First-principles data

## trigonal SrMg2N2 (0001) surface (P-3m1, no. 164)
r2SCAN meta-GGA results
γ_surf: 1.1 J m-2